Computed values

[r2SCAN on r2SCAN+rVV10 geometries] free-standing ZrO2 slab (parent phase: polar orthorhombic Pca21, orientation: (001), cation layers: 12), polar axis c, with 1 × (F⁻ added on the positive face and O replaced by F on the negative face) per 27 Å² cell (remark: not checked against measurements; rough, as the bare film leaves this phase): surface charge-pair formation energy E_f with respect to the clean film (per pair, HF in, H2O out, favorable if negative) = -2.450 eV
[r2SCAN on r2SCAN+rVV10 geometries] free-standing Hf0.5Zr0.5O2 slab (parent phase: polar orthorhombic Pca21, orientation: (111), cation layers: 5), polar axis c, Hf and Zr in alternate planes, with 6 H2O taken up on each face per 45 Å² cell (remark: the same calculation in r2SCAN+rVV10 missed its lab check; includes the effect of the field from its faces' net charge): reaction energy per H2O taken up by the bare film (negative if exothermic) = -0.975 eV
[one-shot HSE06 on r2SCAN+rVV10 orbitals and geometries] cubic HfO2 (111) slab model (space group P-43m, 5 cation layers, no substrate), with 2 × (O replaced by NH) on each face per 44 Å² cell (remark: not checked against measurements; the film left that phase as it relaxed, and what it became depends on the search; the bare film was held to its symmetry): ΔE per O → NH substitution vs. the bare slab (NH3 in, H2O out, negative if favorable) = 0.745 eV